compound; symmetry; functional; computed least direct gap [eV]
cobalt pyroarsenate (Co2As2O7); #14; HSE06; 3.04